Crystal, Symmetry, System, Method, Remark, Formation enthalpy [eV]
Ca6Ge2O, P21/c, "neutral N interstitial, 36-atom cell, from the pure elements", hybrid DFT (HSE06), doubtful: it includes the strain energy of another functional's geometry, -2.94
Ti8CN4, "R-3m, No. 166", "neutral N vacancy (site 2 of 2), 26-atom host supercell, chemical potentials taken from the elemental phases", DFT (r2SCAN), -, 4.67
MgIn2SnO6, "R3, No. 146", "neutral Mg vacancy, 40-atom host supercell, chemical potentials taken from the elemental phases", MACE-MPA-0 (machine-learned potential), -, 7.63
Cu2CoSiO5, "C2/m, No. 12", "neutral Si on the Co site, 36-atom host supercell, chemical potentials taken from the elemental phases", vdW-DF2, doubtful: it includes the strain energy of another functional's geometry, -2.20